Calculated properties

[RPBE//r²SCAN+rVV10] Si(100)-(2×1):H,OH in which every dimer carries one OH and one H and every OH sits on the same side of the row, removal of one surface atom as SiH(g), periodic surface cell, 1.18 nm² in area (remark: not checked against measurements; an upper bound): lowest removal energy found among the sites, with any ligands supplied by the surface = 5.98 eV